Relaxed structures from a DFT study of a free-standing (100) film of 12 cation layers cut from tetragonal (P42/nmc) HfO2; indexed on a 3.6 × 3.6 × 5.2 Å cell, bare

They can include metastable forms, forms that only their symmetry keeps from distorting, and reference structures, such as a clean host or a free molecule. Many lattices were held, and may come from another functional. Learned potentials proposed many of the starting structures, and made any amorphous part.

A film (24 Hf and 48 O atoms), relaxed in r2SCAN+rVV10:
72
Lattice="5.1571 0 0 0 7.1306 0 0 0 34.3" pbc="T T F"
O 4.901 1.782 7.003
O 4.902 5.347 7.002
O 2.161 1.783 7.069
O 2.161 5.348 7.069
Hf 0.88 0 7.386
Hf 0.88 3.565 7.386
Hf 3.521 1.783 8.555
Hf 3.521 5.348 8.555
O 4.64 0 8.821
O 4.64 3.565 8.821
O 2.147 0 8.945
O 2.147 3.565 8.945
O 3.142 1.782 10.68
O 3.142 5.348 10.68
O 0.638 1.783 10.814
O 0.638 5.348 10.814
Hf 1.659 0 11
Hf 1.659 3.565 11
Hf 4.342 1.783 12.341
Hf 4.342 5.348 12.341
O 0.226 0 12.55
O 2.878 0.001 12.608
O 0.226 3.565 12.55
O 2.878 3.566 12.608
O 3.746 1.783 14.372
O 3.746 5.348 14.372
O 1.226 1.783 14.461
O 1.226 5.349 14.461
Hf 2.245 0.001 14.621
Hf 2.245 3.566 14.621
Hf 4.93 1.783 16.031
Hf 4.931 5.349 16.031
O 0.8 0.001 16.2
O 0.8 3.566 16.2
O 3.436 0.001 16.264
O 3.436 3.567 16.264
O 4.268 1.783 18.032
O 4.268 5.349 18.032
O 1.747 1.784 18.095
O 1.747 5.349 18.095
Hf 2.776 0.001 18.266
Hf 2.776 3.567 18.266
Hf 0.306 1.784 19.673
Hf 0.305 5.349 19.673
O 1.326 0.001 19.834
O 1.326 3.567 19.835
O 3.964 0.002 19.924
O 3.964 3.567 19.924
O 2.336 1.785 21.748
O 4.839 1.784 21.689
O 4.839 5.349 21.689
O 2.336 5.35 21.748
Hf 3.378 0.002 21.958
Hf 3.378 3.568 21.959
Hf 0.904 1.785 23.296
Hf 0.904 5.35 23.296
O 1.926 0.002 23.485
O 1.926 3.567 23.485
O 4.581 0.002 23.619
O 4.581 3.568 23.619
O 0.427 1.785 25.354
O 0.427 5.35 25.354
O 3.092 1.786 25.479
O 3.093 5.351 25.48
Hf 4.211 0.003 25.746
Hf 4.211 3.568 25.746
Hf 1.695 1.786 26.913
Hf 1.695 5.351 26.913
O 0.416 0.003 27.23
O 0.416 3.568 27.23
O 2.832 0.004 27.298
O 2.832 3.569 27.298
